m-zirconia, chlorine–carbon complex (Cl_O–C_O), charge 0, spin 1/2, on the O site with 4 Zr at a mean 2.21 Å and the O site with 3 Zr at a mean 2.09 Å, about C1 symmetry, nucleus: Zr with 6 O at 2.09 to 2.23 Å, 1 C at 2.27 Å and 1 Cl at 3.24 Å, 2.27 Å from the atom with the most spin | DD-PBE0 on HSE06 geometries (remark: this charge is never the stable one) | quadrupole coupling eQVzz/h of ⁹¹Zr: 26.6 MHz | net spin on the atom (in its Voronoi cell): 0.005 electrons
HZO [#7], zinc on the hafnium site, polar orthorhombic phase, Hf and Zr in alternate (001) planes, charge -1, spin 1/2, about C1 symmetry, nucleus: Zr with 7 O at 2.01 to 2.28 Å, 2.28 Å from the atom with the most spin | r2SCAN on HSE06 geometries (remark: this charge is never the stable one) | quadrupole coupling eQVzz/h of ⁹¹Zr: -34.1 MHz | net spin on the atom (in its Voronoi cell): -0.011 electrons
tetragonal zirconium silicate [#141], phosphorus–phosphorus complex (P_Si–P_Si), charge +1, spin 1/2, about Cs symmetry, nucleus: Zr with 8 O at 2.18 to 2.37 Å, with the most spin | PBEsol on HSE06 geometries (remark: not checked against measurements; this charge is never the stable one) | quadrupole coupling eQVzz/h of ⁹¹Zr: -47.8 MHz